First-principles data

α-SnSe, (100) biaxial strain, ε$_∥$ = -2.4%, ε$_⊥$ = 0 by DFT-LDA (remark: without LO-TO splitting) → highest Γ-point phonon frequency 179 1/cm
rutile HfO$_2$ by GGA-PBEsol (remark: without LO-TO splitting) → highest Γ-point phonon frequency 799 1/cm [experimental value: HfO2 (monoclinic, P21/c): highest zone-centre phonon = 774 cm⁻¹ (highest Raman-active mode, Raman spectroscopy)]